Calculated properties

DFT-r2SCAN predicts that La6RhIr2Pd (space group R3) has a mean net atomic charge of La from Bader analysis of 1.21 e, a mean net atomic charge of Rh from Bader analysis of -1.74 e, a mean net atomic charge of Ir from Bader analysis of -1.99 e and a mean net atomic charge of Pd from Bader analysis of -1.52 e.